DFT results

According to DFT-r2SCAN, the bound He–vacancy pair, with the vacancy on the Ir site, in IrSi (Pnma, No. 62) (He surrounded by 6 Si and 4 Ir, including the cost of creating the vacancy, relative to gas-phase He and pure elemental Ir) (remark: not checked against measurements) has a solution energy (without zero-point energy) of 3.41 eV and a solution energy (with zero-point energy) of 3.51 eV. At the RPBE on r²SCAN geometries level, In on Ni's site in Ni2Si (Pnma) (the lowest of the inequivalent sites, rich limits set by the pure elements or spontaneous vacancies, ignoring other compounds) (remark: not checked against measurements) shows a solution energy (Ni-rich, In from bulk In) of 2.96 eV and a solution energy (Si-rich, In from bulk In) of 2.19 eV. At the optB86b-vdW on r²SCAN geometries level, indium on the silicon site in Ni3Si (Pm-3m, No. 221) (chemical-potential range limited by precipitation of the pure elements or by vacancies forming spontaneously, without other compounds as competing phases) (remark: not checked against measurements) shows a solution energy (Ni-rich, In from bulk In) of 0.12 eV and a solution energy (Si-rich, In from bulk In) of 1.93 eV. According to RPBE on rescaled r²SCAN geometries, P trapped at a vacancy of Si in NbSi2 (P6222) (P next to 5 Nb and 7 Si, including the vacancy's formation, P taken from PH3 with release of H2, removed Si referred to the pure element) (remark: not checked against measurements) has a solution energy (without zero-point energy) of 0.10 eV and a solution energy (with zero-point energy from r2SCAN) of -0.07 eV. According to r²SCAN on r²SCAN+rVV10 geometries, one HF molecule in borosilicate glass with four B to 15 Si (modelled as Si30B8O72) (at one cell's lowest site, centred 2.69 Å from the nearest atom of the undisturbed glass, closest contact H to O 1.75 Å) (remark: not checked against measurements; the glass is a bond-switching model) has a solution energy (from the free gas, negative if bound) of -0.39 eV. According to r²SCAN+rVV10 on r²SCAN geometries, interstitial Cd in amorphous Si3N4 (net charge +1, Fermi energy at midgap, cell average over ground-state sites) (remark: not checked against measurements; a learned potential made the glass; the guest binds to a flaw of the glass in some cells; charge or spin leaves the guest in some cells) has a solution energy (against bulk Cd) of 1.67 eV and a solution energy (against a free Cd atom) of 0.34 eV. According to optB86b-vdW on r²SCAN geometries, magnesium on the platinum site in PtAl2 (Fm-3m, No. 225) (chemical-potential range limited by precipitation of the pure elements or by vacancies forming spontaneously, without other compounds as competing phases) (remark: not checked against measurements) has a solution energy (Pt-rich, Mg from bulk Mg) of 3.87 eV and a solution energy (Al-rich, Mg from bulk Mg) of 1.21 eV. According to optB86b-vdW on r²SCAN geometries, gallium on the nitrogen site in ZrN (Fm-3m, No. 225) (chemical-potential range limited by precipitation of the pure elements or by vacancies forming spontaneously, without other compounds as competing phases) (remark: not checked against measurements) has a solution energy (Zr-rich, Ga from bulk Ga) of 3.11 eV and a solution energy (N-rich, Ga from bulk Ga) of 5.93 eV. According to optB86b-vdW on r²SCAN geometries, rhenium on the zirconium site in ZrC (Fm-3m, No. 225) (remark: not checked against measurements) has a solution energy (against bulk Re and bulk Zr) of 3.05 eV. According to PBEsol on rescaled r²SCAN geometries, the bound Br–vacancy pair, with the vacancy on the C site, in TaC (Fm-3m, No. 225) (Br with 6 Ta and 12 C neighbors, including C vacancy formation, chemical potentials from gaseous Br2 for Br and the pure element for C) (remark: not checked against measurements) has a solution energy (without zero-point energy) of 5.18 eV and a solution energy (with zero-point energy from r2SCAN) of 5.21 eV. At the DFT-r2SCAN level, interstitial Ni in amorphous Y2Si2O7 (charge 0 e, most stable site in each amorphous cell, cell-averaged) (remark: not checked against measurements; a learned potential made the glass; the glass settled further in some cells) shows a solution energy (against bulk Ni) of 1.98 eV and a solution energy (against a free Ni atom) of -2.62 eV. At the DFT-r2SCAN level, interstitial Ru in amorphous Sc2O3 (charge 0 e, most stable site in each amorphous cell, cell-averaged) (remark: not checked against measurements; a learned potential made the glass) shows a solution energy (against bulk Ru) of 3.40 eV and a solution energy (against a free Ru atom) of -2.88 eV.